Simulation summary

α-cristobalite SiO₂(101) at a single-silanol coverage of 4.9 groups/nm², etch step (*O)2SnF2 + HF(g) + H2O(g) → (*O)SnF3···*OH + H2O(g) (HF adding across the Sn-O back bond, with H2O as the proton's relay; once the site has reacted with 1 HF; Sn in place of the reacting Si atom; the site also has a dative bond to *OH), 1.63 nm² cell
functional: HSE06-D3(BJ)//r2SCAN+rVV10
remark: not checked against measurements; a lower adsorbed state, with the proton already passed, may exist
E(slab with both reactants co-adsorbed) − E(slab) − ΣE(isolated molecules): -1.32 eV